DFT results

* a Ga dangling bond (backed by two As and one O) with added O near the interface of Al2O3 on cation-terminated In0.5Ga0.5As(001), 0.4 Å into the In0.5Ga0.5As from interface 1, the upper cation-terminated (001) face of In0.5Ga0.5As against Al2O3: HISS (remark: one site in one model; one charge is only metastable; a lower structure may be missing; the passivant also bonds to other atoms; the same calculation in HSE06 missed its lab check) ε(+1/0) − E_VBM, In0.5Ga0.5As 1.39 eV